First-principles data

W on S's site beside a vacancy of S in the same plane in free-standing monolayer 2H-WS2 was studied in r2SCAN+rVV10, where its most stable charge state for E_F at midgap equals 0.00 e.
Within scalar-relativistic r2SCAN, the Cs–Ta pair (neutral atoms, isolated) (lowest electronic state found, relative to the separate atoms) (remark: not checked against measurements) is found to have an interatomic potential energy U(r) at r = 0.4 Å of 8527.8 eV, an interatomic potential energy U(r) at r = 0.45 Å of 5892.6 eV, an interatomic potential energy U(r) at r = 0.5 Å of 4211.0 eV, an interatomic potential energy U(r) at r = 0.6 Å of 2309.2 eV, an interatomic potential energy U(r) at r = 0.7 Å of 1325.0 eV and an interatomic potential energy U(r) at r = 0.8 Å of 787.8 eV.
A H interstitial defect (H_i) in ZnSe (charge +1, C3v symmetry, local vibrational mode: the highest of 2, mainly a stretch of Se-H) was studied in r²SCAN, where its wave number within the harmonic approximation equals 2317 cm^-1, its vibrational wavenumber in the harmonic approximation using a cell with 64 sites and a single k point equals 2331 cm^-1 and its harmonic vibrational frequency of the deuterated defect (H → D) equals 1649 cm^-1.
a freestanding (10-10)-oriented α-Al2O3 (corundum structure, R-3c) film 12 cation layers thick (indexed on a 4.8 × 4.8 × 13.0 Å cell, with 6 H2O taken up on each face per 62 Å² cell) was studied in PBEsol on r2SCAN+rVV10 geometries (remark: not checked against measurements), where its excess energy over the bulk corundum-type α phase (space group R-3c) and isolated H2O at 0 K equals -62.3 meV per cation.
a regular Si-N bond near the interface of Si2N2O on Si(001) (2.2 Å into the amorphous Si2N2O from interface 1, total charge 0, reaction: Si-N + H2 → Si-H + H-N) was studied in HSE (remark: one path at one site in one model; not checked against measurements), where its activation energy of the forward reaction equals 0.89 eV, its reverse energy barrier equals 1.77 eV and its energy of reaction (final minus initial state) equals -0.88 eV.
Within GGA-PBEsol, the antipolar Pbca phase of ZrO2 with 3.12% of the cations replaced by Al, another 3.12% by Gd and 1.56% of the O atoms removed for charge compensation (stress-free, one quasi-random Zr30AlGdO63 cell) (remark: not checked against measurements) is found to have a pseudocubic lattice parameter, shortest axis of 5.029 Å, a middle pseudocubic lattice parameter of 5.082 Å and a long-axis lattice parameter of the pseudocubic cell of 5.242 Å.
the reaction AsH2Br(g) → AsH2(g) + Br(g) was studied in PBE0-D3(BJ)//ωB97X-D3(BJ) (remark: not checked against measurements), where its 0 K bond dissociation energy equals 2.64 eV.
A defect pair of substitutional Si on the Al site and substitutional Mg on the Al site (Si_Al–Mg_Al) in AlN (in its lowest form at each charge) was studied in HSE (remark: not checked against measurements), where its shift of the defect formation energy on -1.5% hydrostatic volume change, q = +1, Fermi level pinned at the valence band maximum equals 34 meV, its shift of the defect formation energy on +1.5% hydrostatic volume change, q = +1, Fermi level pinned at the valence band maximum equals -35 meV, its formation energy at -2% (001) biaxial strain relative to the unstrained crystal, charge state +1, Fermi level at the valence band maximum equals 19 meV, its formation energy at +2% (001) biaxial strain relative to the unstrained crystal, charge state +1, Fermi level at the valence band maximum equals -22 meV, its formation enthalpy change of the defect in charge state +1 with uniaxial loading along [100] to -1% strain, preferred orientation, Fermi energy at the valence-band edge equals -6 meV and its formation enthalpy change of the defect in charge state +1 with uniaxial loading along [100] to +1% strain, preferred orientation, Fermi energy at the valence-band edge equals -11 meV.
A defect pair of a missing O atom and substitutional Sn on the Si site (v_O–Sn_Si) in α-quartz SiO2 (charge 0, atom: Sn with 3 O at 1.95 to 1.97 Å and 1 Si at 2.59 Å, part of the defect) was studied in PBEsol ΔSCF on r2SCAN geometries (remark: such values missed their lab check, which had only other elements), where its Sn 3d XPS chemical shift vs. Sn on the Si site (q = 0) equals -0.65 eV.
a single manganese solute atom on a substitutional site 4.6 Å below the (110) surface of tantalum was studied in rev-vdW-DF2 (remark: a lower magnetic state may have been missed), where its height of the manganese atom over the uppermost atoms of the pristine surface equals -4.63 Å, its off-site displacement of Mn equals 0.06 Å, its closest manganese–tantalum contact distance equals 2.74 Å, its q_Bader(Mn) equals -0.54 e and its maximum relaxation distance of any host atom equals 0.15 Å.
Within optB88-vdW//rev-vdW-DF2, AlF* → Al* + F* on Mo(321) (remark: this method puts whole depositions too far uphill) is found to have a reaction energy relative to isolated adsorbed species, without coadsorbate interactions of -0.18 eV.
Within r²SCAN, Ge/Ti co-substituted Pca2₁ Hf0.5Zr0.5O2 (Ge on 6.25% of cation sites, Ti on 6.25% of cation sites) (stress-free, one quasi-random Hf14Zr14Ge2Ti2O64 cell) (remark: not checked against measurements) is found to have a calculated energy band gap (counting any defect levels) of 3.44 eV.
cubic NiAl (space group Pm-3m) (in biaxial tension in (100), equal strains in the plane, free along its normal) was studied in r²SCAN, where its strain energy at 0.8% biaxial strain equals 0.9 meV/atom, its strain energy at 2% biaxial strain equals 5.8 meV/atom, its strain energy at 4% biaxial strain equals 23.3 meV/atom and its strain energy at 6% biaxial strain equals 52.4 meV/atom.
Within PBEsol on r2SCAN geometries, the extrinsic-type stacking fault on the (111) plane of cubic Ir (space group Fm-3m) (remark: not checked against measurements) is found to have a fault energy per unit area of 364 mJ/m².
A H interstitial defect (H_i) in β-SiC (3C polytype, charge 0, spin 1/2, about Cs symmetry, nucleus: C with 1 H at 1.08 Å and 3 Si at 1.87 Å, 2.74 Å from the atom with the most spin) was studied in DD-PBE0 on HSE06 geometries (remark: this charge is never the stable one; the cell is far too small for this state), where its A_iso(¹³C) equals 39.7 MHz, its dipolar ¹³C hyperfine coupling constant T (A∥ = a_iso + 2T) equals 1.11 MHz and its net spin within the atom's Voronoi cell equals 0.012 electrons.
Within GGA-PBEsol, a rutile TiO2/GeO2 (110) superlattice (3 and 1 cation planes in turn, stress-free, space group Pmmm, the ideal rutile cell's axes a ≤ b, single domain at 0 K and fixed strain) (remark: the same calculation in r2SCAN+rVV10 missed its lab check; undoped rutile TiO2 comes out much too soft) is found to have a mean static dielectric constant ε_0 of 316, a static dielectric constant perpendicular to the layers of 56.6, a static relative permittivity along the a axis of 92.4, a static dielectric tensor component ε_bb of 92.4 and a static dielectric constant along c of 760.